At the LAK on r2SCAN geometries level, an O atom (bonded to 1 Ga and 2 Zn; 3.78 Å from the defect) at interstitial H (charge +1; as a hydroxyl; nearest metals Zn at 2.4 Å, Zn at 2.4 Å, Ga at 2.7 Å, In at 2.9 Å and Zn at 3.4 Å) in low-density a-InGaZnO4 model with ρ = 4.75 g·cm⁻³ (remark: such values missed their lab check; a learned potential made the glass) shows a ¹⁷O NMR quadrupolar coupling parameter C_Q of 3.96 MHz.